Computed values

According to DFT (r2SCAN), Li2PtAu5 (I4/mmm) has a DOS at the Fermi level of 0.22 per eV per atom. According to DFT (r2SCAN), Ba2PdAu (P4/mmm) has a DOS at the Fermi level of 0.52 per eV per atom. According to DFT (r2SCAN), Nb4AuGaC2 (P-6m2) has a DOS at the Fermi level of 0.36 per eV per atom. At the DFT (r2SCAN) level, Li2MgHg4Cd (R-3m) shows a DOS at the Fermi level of 0.25 per eV per atom. At the DFT (r2SCAN) level, MnNiRuSn (F-43m) shows a DOS at the Fermi level of 0.27 per eV per atom. According to r2SCAN+rVV10, SnTe5 (P2/m) has a DOS at the Fermi level of 0.40 per eV per atom. According to DFT (r2SCAN), LuNi4Cd (F-43m) has a DOS at the Fermi level of 0.67 per eV per atom. According to r2SCAN+rVV10, NiIn2SnTe (P4/mmm) has a DOS at the Fermi level of 0.22 per eV per atom.